Calculated properties

crystal & space group & functional & result \\
\hline
Li4Sr3Sn2N6 & C2/m & r²SCAN & m*h (6° off [101]) 0.54 mₑ; m*h (9° off [10−1]) 5.4 mₑ; hole effective mass along the b axis 11 mₑ \\
Ti2I3Br & Pmn21 & r2SCAN+U+rVV10 & mh* (∥ a) 3.7 mₑ; hole effective mass along the b axis 8.6 mₑ \\
CsRbSnCl4 & No. 107 & r2SCAN+rVV10 & mh (∥ ab) 0.16 mₑ \\
FrAuBr3 & No. 139 & r2SCAN+rVV10 & mh (∥ ab) 0.14 mₑ; mh* (∥ c) 1.2 mₑ \\
Ba3CrSn2O9 & C2/m & r2SCAN+U & hole effective mass along the b axis 2.7 mₑ; mh* (∥ c) 7.3 mₑ; mh* (∥ a) 17 mₑ \\
C11H9F3N4O2 & P-1 & r2SCAN+rVV10 & m*h (30° off [110]) 8.9 mₑ; [1−10] hole mass 14 mₑ \\
BaSrCuO3 & No. 12 & r²SCAN & hole effective mass along the b axis 0.26 mₑ; valence-band hole effective mass at an angle of 16° to the reciprocal axis a* 17 mₑ \\
Cs2TlI5 & No. 107 & r2SCAN+rVV10 & mh (∥ ab) 0.85 mₑ; mh* (∥ c) 6.5 mₑ \\